Simulation summary

β-brass (CuZn) (space group Pm-3m), (110) surface, 6.3 Å film by GGA-PBE -> density of states within about 0.2 eV of the Fermi level 0.324 states/eV per atom
CoNiSi4 (space group P4/mmm, #123), (101) surface, 6.2-Å-thick slab by GGA-PBE (remark: doubtful: the k-mesh, or the interpolation on it, may be too coarse) -> density of states within about 0.2 eV of the Fermi level 0.229 states/eV per atom
Pt4GeSi (space group C2/m), (100) surface, 10.0 Å film by GGA-PBEsol -> density of states within about 0.2 eV of the Fermi level 0.285 states/eV per atom
VHfS4 (space group P2/m, #10), free-standing 2D crystal, 2 layers thick by PBE+D3(BJ) -> density of states within about 0.2 eV of the Fermi level 0.450 states/eV per atom, spin polarisation near the Fermi level 91.79 %, largest spin moment on one atom 1.021 μB
CaPd2As2, (100) film, about 9 Å thick (on the ordered crystal's own axes), with Si for the outermost As by WC (remark: doubtful) -> density of states within about 0.2 eV of the Fermi level 0.588 states/eV per atom
PtCu (space group C2/m, #12), (100) surface, 10.6-Å-thick slab by DFT-LDA -> density of states within about 0.2 eV of the Fermi level 0.857 states/eV per atom
PtPdGe2 (space group Pmn2_1, #31), (010) surface, 11.4-Å-thick slab by PW91 -> density of states within about 0.2 eV of the Fermi level 0.318 states/eV per atom
ordered In0.75Ga0.25Bi (space group I-42m, #121), (001) surface, 4.9-Å-thick slab by GGA-PBEsol (remark: doubtful) -> density of states within about 0.2 eV of the Fermi level 0.332 states/eV per atom
ZrSSe (space group P-3m1, #164) by PBE+D3(BJ) (remark: doubtful) -> density of states within about 0.2 eV of the Fermi level 0.236 states/eV per atom
CoFe (space group Pm-3m, #221), (110) surface, 11.9-Å-thick slab by GGA-PBEsol -> density of states within about 0.2 eV of the Fermi level 0.683 states/eV per atom, spin polarisation near the Fermi level -53.36 %, largest spin moment on one atom 2.832 μB
PdNiSi4 (space group R-3m) by r2SCAN meta-GGA -> density of states within about 0.2 eV of the Fermi level 0.313 states/eV per atom
Ti2CN (space group R-3m, #166) by WC -> density of states within about 0.2 eV of the Fermi level 0.321 states/eV per atom, mean Fermi velocity 6.180 10⁵ m/s